DFT results

Formula; System; Functional; Lower bound on the imaginary frequency along the reaction coordinate at the transition state [cm⁻¹]; ZPE correction to the transition-state energy, relative to the separated reactants [eV]
TiN(111) terminated by a full O overlayer where the next N plane would sit, with one H per three O; reaction O-H* + HfCp2Me2 → O-Hf(C5H5)2Me* + CH4 (HfCp2Me2 = bis(cyclopentadienyl)dimethylhafnium), 0.93 nm² supercell; r2SCAN+rVV10; 1134; -0.08